Simulation summary

r2SCAN gives an O vacancy with one H inside, in amorphous InGaSnZnO of composition In:Ga:Sn:Zn = 2:1:1:2 (remark: a learned potential made the glass; not checked against measurements; the RPA puts such levels lower in energy; some of its traps are shallow in r2SCAN, and may ionise in a larger cell; at some sites another trap is over 1 eV lower) a standard deviation over sites of the Fermi level at which charge states +1 and -1 have equal formation energy of 0.26 eV and a site-to-site variation (standard deviation) of the +1/-1 level, after any energetically favorable hop at each charge of 0.28 eV.